Simulation summary

Crystal & Symmetry & Case & lab value & Method & Result \\
\hline
triclinic Cs2NiFeO4 & P-1, no. 2 & - & - & HSE06 & cell volume per atom 18.4 A^3/atom \\
rhombohedral Ba3SeO6 & R-3, no. 148 & - & - & r²SCAN & cell volume per atom 15.8 A^3/atom \\
trigonal ZnFeIn2Ga2O7N & P3m1, no. 156 & - & - & LDA+U, by the generalised Bloch theorem & pitch length of the magnetic spiral calculated with the generalized Bloch theorem 5 Å \\
tetragonal Ti4O5 & I4/m, no. 87 & - & - & r2SCAN+U & volumetric mass density 4.74 g/cm3; decomposition energy ΔEd (compound minus competing phases) 14 meV atom⁻¹ \\
ZrNSe & P21/m & - & - & HSE06 & calculated VBM–CBM gap 1.13 eV \\
orthorhombic Mg2O(SO4) & Pnma, no. 62 & - & - & r2SCAN+U+rVV10 & volumetric mass density 3.01 g/cm3 \\
monoclinic MoMn5C3 & Cm, no. 8 & - & - & PBEsol & cell volume per atom 9.8 A^3/atom \\
NiCuAuSe & Pmm2 & - & - & r2SCAN+rVV10 & cell volume per atom 15.1 A^3/atom \\
trigonal SrCu2Sn2Bi4 & P3m1, no. 156 & - & - & r²SCAN & magnetic moment per atom 0.00 μ_B/atom \\
Li2NbV4Mo7N16 & Amm2 & double counting: following, bands: r2scan, kelvin: 600 & - & r2SCAN+DMFT at 600 K & spectral weight on magnetic ions normalised to the total at the poorer edge of the DMFT energy gap, assigned 0 if there is no gap or a broad band sets it 0.00 % \\
tetragonal NbMoSn2 & I4/mmm, no. 139 & - & - & r²SCAN & magnetic moment per atom 0.00 μ_B/atom \\
tetragonal Zn2Ga3MoO8 & P4322, no. 95 & - & - & HSE06 & cell volume per atom 10.6 A^3/atom \\
cubic titanium(IV) oxide & Fd-3m, no. 227 & no spin & TiO2 (phase not stated): density 4.26 g/cm³ & r2SCAN+U & volumetric mass density 1.82 g/cm3 \\
monoclinic Mg2Ga2O3 & C2/m, no. 12 & - & - & r²SCAN & cell volume per atom 11.9 A^3/atom \\
YMgO & Cmce & - & - & r²SCAN & cell volume per atom 21.0 A^3/atom \\
pyrochlore cadmium osmate & - & - & - & r²SCAN & shear modulus 92 GPa; elastic modulus (E) 236 GPa \\